Computed values

Formula & Case & Theory & Remark & Result \\
\hline
rocksalt AlN co-doped with 2.08% Ti on the cation sublattice and 2.08% C on the anion sublattice & fully relaxed Al47TiCN47 supercell, one special quasi-random structure & HSE06 on r²SCAN+rVV10 geometries & this method missed its lab check & theoretical band gap (counting any defect levels) 3.58 eV \\
the gas-phase protolysis NiCl2 + (CH3)2NNH2 → Ni(CH3N(CH3)NH)Cl + HCl & - & PW6B95-D3(BJ)//ωB97X-D3(BJ) & the same calculation in ωB97M-V missed its lab check on transition metals' reaction enthalpies; a ground state's spin is unsure & H(products) − H(reactants) at 298 K 39.2 kJ mol⁻¹ \\
(111) face of bare nickel & ordered monolayer of the phosphonic acid C11H26NO3P (R-PO(OH)2 → RPO3H* + ½ H2, R = 11-aminoundecyl) & optB88-vdW on rev-vdW-DF2 geometries & not checked against measurements; a small difference, which magnifies errors & incremental reaction energy per added molecule (3.21 → 3.85 nm⁻², negative if exothermic) -2.6 eV; incremental reaction energy per added molecule (3.85 → 4.81 nm⁻², negative if exothermic) -3.3 eV \\
the reaction SiClI* → SiI* + Cl* on Si/Ti-terminated Ti5Si3(0001) & - & rev-vdW-DF2 & this method missed its lab check; the program warned about an electronic state; no saddle, and the path may rise further & proposed-path barrier height above the adsorbed initial state 0.24 eV \\
the aqueous cleavage of the B-O bond of [BF3-OSiH3]⁻ (a cluster model of borosilicate glass) by water (helped by H3PO4) & 3 further explicit waters, etchant at 1 mol/L, direct path with no adduct & PBE0-D3(BJ)/SMD//B3LYP-D4 & this method missed its lab check & free energy of the pre-reaction complex with respect to the isolated reactants at 25 °C 8.9 kJ mol⁻¹; Gibbs energy of the transition state relative to the separated reactants (B-O forming, B-O breaking and H transfer, 25 °C) 130.5 kJ mol⁻¹; relative free energy of the product complex (PC) at 25 °C, with the sum of the isolated reactants set to zero 15.2 kJ mol⁻¹ \\
zircon-type HfSiO4 & titanium-on-hafnium substitution paired with a hydrogen interstitial, ground-state structure at each charge state q & hybrid DFT (HSE06) & not checked against measurements & Ω_rel at q = 0 0.4 Å^3 \\
α-GaN & sodium-on-gallium substitution, charge +1, C3v symmetry, local vibrational mode: the highest of 3, 2-fold degenerate, in a phonon gap & DFT (r2SCAN) & its lab check passed, but had no case like this; the ground state's spin is unsure & harmonic frequency ω 479 cm-1; wavenumber ν̃ in the harmonic approximation from the smaller displacement set of the XC functional comparison 481 cm-1 \\
galena (PbS) & niobium-on-lead substitution & hybrid DFT (HSE06) & this method missed its lab check on levels & zero-phonon energy for hole capture at a centre of charge +2 0.55 eV; relaxation energy for hole capture in charge state +2 0.25 eV; mean phonon energy ħω for hole capture at q = +2 31 meV; S (Huang–Rhys, lower bound) for h⁺ capture at q = +2 7.9; classical barrier for nonradiative hole capture in charge state +2 0.09 eV; luminescence band maximum for radiative capture of a hole by the defect with charge +2 0.30 eV \\